When the trigonal ZrTiAs$_{2}$ (11$\bar{2}$0) surface [P$\bar{3}$m1, No. 164] (7.4 Å thick film) is calculated with LDA, the DOS within ~0.2 eV of E$_{F}$ is 0.747 states/eV per atom.
When Nb4NiInC2 [P-6m2] is calculated with BLYP, the DOS within ~0.2 eV of E$_{F}$ is 0.531 states/eV per atom.
When the cubic Al$_{5}$S$_{8}$ (001) surface [F$\bar{4}$3m, No. 216] (4.9 Å thick film) is calculated with GGA-PBEsol, the DOS within ~0.2 eV of E$_{F}$ is 0.394 states/eV per atom.
When the orthorhombic MgTiAu$_{4}$ (010) surface [Cmmm, No. 65] (12.9 Å thick film) is calculated with GGA-PBEsol, the DOS within ~0.2 eV of E$_{F}$ is 0.697 states/eV per atom.
When a (101) slab of NbIr (≈9 Å thick, Nb → Ta substitution at the outermost Nb sites) is calculated with GGA-PBEsol, the DOS within ~0.2 eV of E$_{F}$ is 0.860 states/eV per atom.
We ran WC on VNiGa [P63/mmc] and found that its DOS within ~0.2 eV of E$_{F}$ is 1.042 states/eV per atom.
We ran r²SCAN on the tetragonal Sc$_{4}$GeS$_{3}$ (100) surface [I4/mmm, No. 139] (10.5 Å thick film) and found that its DOS within ~0.2 eV of E$_{F}$ is 0.318 states/eV per atom.
When CaLaCuGa [F-43m] is calculated with HSE12s, the DOS within ~0.2 eV of E$_{F}$ is 0.569 states/eV per atom and the average v$_{F}$ is 4.933 10⁵ m/s.
When the (001) surface of Rh2Pt [I4/mmm] (11.5 Å film) is calculated with r2SCAN+SOC, the DOS within ~0.2 eV of E$_{F}$ is 1.648 states/eV per atom.
We ran HSEsol on tetragonal LaAg$_{2}$Si$_{2}$ [I4/mmm, No. 139] and found that its DOS within ~0.2 eV of E$_{F}$ is 0.209 states/eV per atom.
We ran GGA-PBEsol on a (10$\bar{1}$0) slab of Au$_{5}$Al (~13 Å thick ({11-20} of the parent hexagonal lattice), outermost Au replaced by Cu) and found that its DOS within ~0.2 eV of E$_{F}$ is 0.368 states/eV per atom.
When tetragonal USiSe [I4/mmm, No. 139] is calculated with LDA, the DOS within ~0.2 eV of E$_{F}$ is 1.651 states/eV per atom, the spin polarization near the Fermi level is 63.14 % and the maximum atom-resolved spin moment is 1.318 μ_B.